DFT results

Q: What does B3LYP-D4/C-PCM with no outer waters give for the aqueous [Fe(C2H2O2S)(H2O)4]⁺ ion (octahedral, sextet, ligand bound by 1 carboxyl O and 1 thiol S; ligand, in any protonation state: thioglycolate) (remark: a ligand is largely a radical, so the oxidation state is only formal)?
A: The Fe–O coordination distance for the bound carboxyl group is 1.981 Å, the bond length from Fe to the ligand's thiol S is 2.297 Å, the shortest bond distance between iron and an aqua ligand is 2.122 Å and the longest Fe–O(aqua) distance is 2.179 Å.

Q: What does B3LYP-D4/C-PCM with no outer waters give for the aqueous [Fe(C4H5NO4)(H2O)3]⁺ ion (octahedral, sextet, ligand bound by 1 amine N and 2 carboxyl O; ligand, in any protonation state: iminodiacetate)?
A: The Fe–O coordination distance for the bound carboxyl group is 1.951 Å, the length of the bond between Fe and the amine N of the ligand is 2.182 Å, the shortest bond distance between iron and an aqua ligand is 2.082 Å and the longest Fe–O(aqua) distance is 2.109 Å.